| formula | functional | remark | place-exchange energy with a surface atom [eV] |
|---|---|---|---|
| individual Os atom on the (100) surface of Pd | DFT-PBEsol | the adatom is metastable, as it's lower once it enters or rearranges the surface | -1.431 |
| individual Rh atom on the (100) surface of Fe | RPBE | - | 0.362 |